Simulation summary

a-HfO₂ with OH coverage of 6.7 nm⁻², Hf atom (in C4H13HfN2O; bonded to 2 N and O, and to 2 O of the surface) of the adsorbed product of the step O-Hf(NMe2)3* + H2O → O-Hf(NMe2)2(OH)* + HNMe2 (earlier: Hf(NMe2)4 binds at O-H and loses NMe2 as HNMe2), coverage 0.84 × 10¹⁴ cm⁻²
functional: r2SCAN ΔSCF on r2SCAN+rVV10 geometries
remark: its lab check passed, but had no case like this; one small patch, and a learned potential made the glass; the product may have lower forms; less sure for a transition metal in a compound
core-level Hf 4f7/2 binding-energy shift (relative to the substrate's own line): -0.23 eV
initial-state part of the Hf 4f7/2 shift (relative to the substrate's own line): -0.46 eV
final-state (screening) part of the Hf 4f7/2 shift (relative to the substrate's own line): 0.23 eV